* OCHCHCO on Co(0001): detailed balance with unit sticking on optB88-vdW//rev-vdW-DF2 (remark: the same calculation in rev-vdW-DF2 missed its lab check on binding energies) base-10 logarithm of the desorption rate constant in s⁻¹ at 200 °C -1.9, base-10 logarithm of the desorption rate constant in s⁻¹ at 300 °C 1.7, base-10 logarithm of the desorption rate constant in s⁻¹ at 400 °C 4.2
* MoOI on Si-terminated hexagonal MoSi$_2$(10-11): detailed balance with unit sticking on r2SCAN+rVV10//rev-vdW-DF2 (remark: the same calculation in rev-vdW-DF2 missed its lab check on binding energies) base-10 logarithm of the desorption rate constant in s⁻¹ at 200 °C -39.2, base-10 logarithm of the desorption rate constant in s⁻¹ at 300 °C -29.0, base-10 logarithm of the desorption rate constant in s⁻¹ at 400 °C -21.9
* Rh(CH2CHCHCH2)Cp adsorbed on Rh(211): detailed balance with unit sticking on RPBE//rev-vdW-DF2 (remark: the same calculation in rev-vdW-DF2 missed its lab check on binding energies) base-10 logarithm of the desorption rate constant in s⁻¹ at 200 °C 3.9, base-10 logarithm of the desorption rate constant in s⁻¹ at 300 °C 6.3, base-10 logarithm of the desorption rate constant in s⁻¹ at 400 °C 7.9
* cyclic CH$_2$CH$_2$CH$_2$CH$_2$CHCH adsorbed on the Ru(10-15) surface: detailed balance with unit sticking on optB88-vdW//rev-vdW-DF2 (remark: the same calculation in rev-vdW-DF2 missed its lab check on binding energies) base-10 logarithm of the desorption rate constant in s⁻¹ at 200 °C -2.8, base-10 logarithm of the desorption rate constant in s⁻¹ at 300 °C 0.6, base-10 logarithm of the desorption rate constant in s⁻¹ at 400 °C 3.0
* Co(Me-amd)2 adsorbed on Co/Si-terminated CoSi(100), Me-amd: N,N'-dimethylacetamidinate: detailed balance with unit sticking on rev-vdW-DF2 (remark: this method missed its lab check on binding energies) base-10 logarithm of the desorption rate constant in s⁻¹ at 200 °C -27.0, base-10 logarithm of the desorption rate constant in s⁻¹ at 300 °C -18.2, base-10 logarithm of the desorption rate constant in s⁻¹ at 400 °C -12.0
* CH$_3$F* on Si-terminated t-WSi$_2$(112): detailed balance with unit sticking on optB88-vdW//rev-vdW-DF2 (remark: the same calculation in rev-vdW-DF2 missed its lab check on binding energies) base-10 logarithm of the desorption rate constant in s⁻¹ at 200 °C 11.6, base-10 logarithm of the desorption rate constant in s⁻¹ at 300 °C 11.9, base-10 logarithm of the desorption rate constant in s⁻¹ at 400 °C 12.1
* adsorbed Si$_2$Cl$_6$ on the Si-terminated (011) facet of IrSi (axes chosen so that b < a < c): detailed balance with unit sticking on r2SCAN+rVV10//rev-vdW-DF2 (remark: the same calculation in rev-vdW-DF2 missed its lab check on binding energies) base-10 logarithm of the desorption rate constant in s⁻¹ at 200 °C 10.5, base-10 logarithm of the desorption rate constant in s⁻¹ at 300 °C 11.5, base-10 logarithm of the desorption rate constant in s⁻¹ at 400 °C 12.2
* (CH3)2NNH2(ads) on Mo(110): detailed balance with unit sticking on RPBE//rev-vdW-DF2 (remark: the same calculation in rev-vdW-DF2 missed its lab check on binding energies) base-10 logarithm of the desorption rate constant in s⁻¹ at 200 °C 12.3, base-10 logarithm of the desorption rate constant in s⁻¹ at 300 °C 13.2, base-10 logarithm of the desorption rate constant in s⁻¹ at 400 °C 13.8
* AlClF2 adsorbed on Al-terminated Al3Ta(110): detailed balance with unit sticking on optB88-vdW//rev-vdW-DF2 (remark: the same calculation in rev-vdW-DF2 missed its lab check on binding energies) base-10 logarithm of the desorption rate constant in s⁻¹ at 200 °C -8.2, base-10 logarithm of the desorption rate constant in s⁻¹ at 300 °C -3.8, base-10 logarithm of the desorption rate constant in s⁻¹ at 400 °C -0.7
* CH$_2$CO on Cu(111): detailed balance with unit sticking on r2SCAN+rVV10//rev-vdW-DF2 (remark: the same calculation in rev-vdW-DF2 missed its lab check on binding energies) base-10 logarithm of the desorption rate constant in s⁻¹ at 200 °C 10.4, base-10 logarithm of the desorption rate constant in s⁻¹ at 300 °C 11.2, base-10 logarithm of the desorption rate constant in s⁻¹ at 400 °C 11.8
* CpH adsorbed on Al-terminated RuAl(100): detailed balance with unit sticking on r2SCAN+rVV10//rev-vdW-DF2 (remark: the same calculation in rev-vdW-DF2 missed its lab check on binding energies) base-10 logarithm of the desorption rate constant in s⁻¹ at 200 °C 3.2, base-10 logarithm of the desorption rate constant in s⁻¹ at 300 °C 5.7, base-10 logarithm of the desorption rate constant in s⁻¹ at 400 °C 7.5
* adsorbed SiBrCl$_3$ on Si-terminated C54-TiSi$_2$(111): detailed balance with unit sticking on optB88-vdW//rev-vdW-DF2 (remark: the same calculation in rev-vdW-DF2 missed its lab check on binding energies) base-10 logarithm of the desorption rate constant in s⁻¹ at 200 °C 11.6, base-10 logarithm of the desorption rate constant in s⁻¹ at 300 °C 12.3, base-10 logarithm of the desorption rate constant in s⁻¹ at 400 °C 12.9
* Al(N(CH$_3$)$_2$)2F adsorbed on the Al/Co-terminated CoAl(110) surface: detailed balance with unit sticking on optB88-vdW//rev-vdW-DF2 (remark: the same calculation in rev-vdW-DF2 missed its lab check on binding energies) base-10 logarithm of the desorption rate constant in s⁻¹ at 200 °C -8.5, base-10 logarithm of the desorption rate constant in s⁻¹ at 300 °C -3.6, base-10 logarithm of the desorption rate constant in s⁻¹ at 400 °C -0.2
* SiFI3 adsorption on Ru/Si-terminated CsCl-type RuSi(110): detailed balance with unit sticking on optB88-vdW//rev-vdW-DF2 (remark: the same calculation in rev-vdW-DF2 missed its lab check on binding energies; some starts fell apart, so it may be short-lived) base-10 logarithm of the desorption rate constant in s⁻¹ at 200 °C 5.9, base-10 logarithm of the desorption rate constant in s⁻¹ at 300 °C 7.8, base-10 logarithm of the desorption rate constant in s⁻¹ at 400 °C 9.1
* adsorbed Al(C$_2$H$_5$)Cl$_2$ on Al-terminated θ-CuAl$_2$(001): detailed balance with unit sticking on RPBE//rev-vdW-DF2 (remark: the same calculation in rev-vdW-DF2 missed its lab check on binding energies) base-10 logarithm of the desorption rate constant in s⁻¹ at 200 °C 9.2, base-10 logarithm of the desorption rate constant in s⁻¹ at 300 °C 10.5, base-10 logarithm of the desorption rate constant in s⁻¹ at 400 °C 11.5
* SiBr$_4$(ads) on HfSi(210) (Si-term., b < c < a): detailed balance with unit sticking on optB88-vdW//rev-vdW-DF2 (remark: the same calculation in rev-vdW-DF2 missed its lab check on binding energies) base-10 logarithm of the desorption rate constant in s⁻¹ at 200 °C 6.4, base-10 logarithm of the desorption rate constant in s⁻¹ at 300 °C 8.0, base-10 logarithm of the desorption rate constant in s⁻¹ at 400 °C 9.2
* Al/Ni-terminated NiAl(110) with adsorbed PF$_3$: detailed balance with unit sticking on rev-vdW-DF2 (remark: this method missed its lab check on binding energies) base-10 logarithm of the desorption rate constant in s⁻¹ at 200 °C 6.4, base-10 logarithm of the desorption rate constant in s⁻¹ at 300 °C 8.1, base-10 logarithm of the desorption rate constant in s⁻¹ at 400 °C 9.2
* HiPr-amd adsorbed on Si-terminated CoSi2(111), HiPr-amd: N,N'-diisopropylacetamidine: detailed balance with unit sticking on r2SCAN+rVV10//rev-vdW-DF2 (remark: the same calculation in rev-vdW-DF2 missed its lab check on binding energies) base-10 logarithm of the desorption rate constant in s⁻¹ at 200 °C 1.4, base-10 logarithm of the desorption rate constant in s⁻¹ at 300 °C 4.4, base-10 logarithm of the desorption rate constant in s⁻¹ at 400 °C 6.6
* WO$_3$ on W(110): detailed balance with unit sticking on optB88-vdW//rev-vdW-DF2 (remark: the same calculation in rev-vdW-DF2 missed its lab check on binding energies) base-10 logarithm of the desorption rate constant in s⁻¹ at 200 °C -46.0, base-10 logarithm of the desorption rate constant in s⁻¹ at 300 °C -34.9, base-10 logarithm of the desorption rate constant in s⁻¹ at 400 °C -27.2
* TiBr$_4$ adsorbate on Al$_3$Ti(110), Al-terminated: detailed balance with unit sticking on optB88-vdW//rev-vdW-DF2 (remark: the same calculation in rev-vdW-DF2 missed its lab check on binding energies; the program warned about an electronic state) base-10 logarithm of the desorption rate constant in s⁻¹ at 200 °C -6.5, base-10 logarithm of the desorption rate constant in s⁻¹ at 300 °C -2.4, base-10 logarithm of the desorption rate constant in s⁻¹ at 400 °C 0.5
* SiCl$_2$ adsorbate on Mo$_5$Si$_3$(110), Si-terminated: detailed balance with unit sticking on RPBE//rev-vdW-DF2 (remark: the same calculation in rev-vdW-DF2 missed its lab check on binding energies) base-10 logarithm of the desorption rate constant in s⁻¹ at 200 °C -1.6, base-10 logarithm of the desorption rate constant in s⁻¹ at 300 °C 1.6, base-10 logarithm of the desorption rate constant in s⁻¹ at 400 °C 3.8
* C2H2 adsorbed on Si-terminated PtSi(011) (axes b < a < c): detailed balance with unit sticking on optB88-vdW//rev-vdW-DF2 (remark: the same calculation in rev-vdW-DF2 missed its lab check on binding energies) base-10 logarithm of the desorption rate constant in s⁻¹ at 200 °C -6.4, base-10 logarithm of the desorption rate constant in s⁻¹ at 300 °C -2.3, base-10 logarithm of the desorption rate constant in s⁻¹ at 400 °C 0.5
* CH$_3$Br adsorbate on an ε-TaN(10-11) slab with N termination: detailed balance with unit sticking on r2SCAN+rVV10//rev-vdW-DF2 (remark: the same calculation in rev-vdW-DF2 missed its lab check on binding energies) base-10 logarithm of the desorption rate constant in s⁻¹ at 200 °C 0.9, base-10 logarithm of the desorption rate constant in s⁻¹ at 300 °C 3.3, base-10 logarithm of the desorption rate constant in s⁻¹ at 400 °C 5.0
* SiH$_3$CH$_3$ adsorbate on NbSi$_2$(10-12), Si-terminated: detailed balance with unit sticking on optB88-vdW//rev-vdW-DF2 (remark: the same calculation in rev-vdW-DF2 missed its lab check on binding energies) base-10 logarithm of the desorption rate constant in s⁻¹ at 200 °C 9.4, base-10 logarithm of the desorption rate constant in s⁻¹ at 300 °C 10.7, base-10 logarithm of the desorption rate constant in s⁻¹ at 400 °C 11.5
* Al(CH$_3$CH(CH$_3$)O)I2* on Al-terminated γ-TiAl(110): detailed balance with unit sticking on RPBE//rev-vdW-DF2 (remark: the same calculation in rev-vdW-DF2 missed its lab check on binding energies; some starts fell apart, so it may be short-lived) base-10 logarithm of the desorption rate constant in s⁻¹ at 200 °C 3.5, base-10 logarithm of the desorption rate constant in s⁻¹ at 300 °C 6.1, base-10 logarithm of the desorption rate constant in s⁻¹ at 400 °C 8.0
* RhCl(PF3)2 adsorbate on the Al/Rh-terminated RhAl(110) facet: detailed balance with unit sticking on optB88-vdW//rev-vdW-DF2 (remark: the same calculation in rev-vdW-DF2 missed its lab check on binding energies; some starts fell apart, so it may be short-lived) base-10 logarithm of the desorption rate constant in s⁻¹ at 200 °C -15.1, base-10 logarithm of the desorption rate constant in s⁻¹ at 300 °C -9.4, base-10 logarithm of the desorption rate constant in s⁻¹ at 400 °C -5.5
* AlCl on Ir(111): detailed balance with unit sticking on r2SCAN+rVV10//rev-vdW-DF2 (remark: the same calculation in rev-vdW-DF2 missed its lab check on binding energies) base-10 logarithm of the desorption rate constant in s⁻¹ at 200 °C -27.9, base-10 logarithm of the desorption rate constant in s⁻¹ at 300 °C -20.3, base-10 logarithm of the desorption rate constant in s⁻¹ at 400 °C -15.0
* AlCp adsorbed on Al/Sc-terminated Al3Sc(111): detailed balance with unit sticking on r2SCAN+rVV10//rev-vdW-DF2 (remark: the same calculation in rev-vdW-DF2 missed its lab check on binding energies) base-10 logarithm of the desorption rate constant in s⁻¹ at 200 °C -5.7, base-10 logarithm of the desorption rate constant in s⁻¹ at 300 °C -2.0, base-10 logarithm of the desorption rate constant in s⁻¹ at 400 °C 0.5